[PBEsol on HSE06 geometries] B1 MgO, Pd_Mg defect, charge 0, spin 1, about Oh symmetry, nucleus: Mg with 6 O at 2.10 to 2.11 Å, 2.98 Å from the atom with the most spin, mean of 12 alike: quadrupole coupling eQVzz/h of ²⁵Mg = 1.23 MHz, net spin on the atom (in its Voronoi cell) = -0.002 electrons